{"compound": "iridium", "space_group": "Fm-3m, #225", "system": "F(i) migration", "method": "RPBE + harmonic transition-state theory on rescaled r²SCAN geometries and vibrations", "remark": "not checked against measurements; most of the impurity would be trapped at vacancies, so a measured diffusivity would be lower", "log10 of the diffusivity in m²/s (100 °C)": -22.9, "log10 of the diffusivity in m²/s (400 °C)": -15.4, "log10 of the diffusivity in m²/s (800 °C)": -11.9, "activation energy of diffusion (Arrhenius slope at 400 °C) [eV]": 1.26, "log10 of the diffusion prefactor D0 in m²/s (400 °C)": -6.0}
{"compound": "the (-211) twin boundary in monoclinic HfO2", "method": "GGA-PBEsol", "remark": "from thin grains and few k-points, so it can be tenths of an eV off; the two grains' band edges are offset, which narrows the gap", "computed band gap [eV]": 3.86}
{"compound": "adsorbate-free GaAs(110)", "system": "reaction In (adatom) + Ga (top layer) → In (top layer) + Ga (adatom) (an adatom's exchange into the top layer), slab model with a 1.35 nm² lateral cell", "method": "r²SCAN+rVV10", "remark": "not checked against measurements", "activation barrier [eV]": 1.50, "reverse barrier [eV]": 1.01}
{"compound": "rock-salt MgO with 1 Be for Mg in 16 formula units", "system": "stress-free, space group R3m, pseudocubic axes a ≤ b ≤ c", "method": "LDA", "remark": "the same calculation in r2SCAN+rVV10 missed its lab check", "soft-mode frequency along a [cm-1]": 392, "soft-mode frequency along b [cm-1]": 392, "soft-mode frequency along c [cm-1]": 392, "soft-mode share of the ionic permittivity along a": 0.12, "soft-mode share of the ionic permittivity along b": 0.12, "soft-mode share of the ionic permittivity along c": 0.12}